DFT results

When Fe on Al's site at the antiphase boundary on (110) in NiAl (space group Pm-3m) (with a shift of 1/2[1-11], after sliding sideways from the ideal structure) is calculated with PBEsol on r2SCAN geometries (remark: not checked against measurements), the segregation energy at the site closest to the fault plane (negative = bound) is -0.127 eV.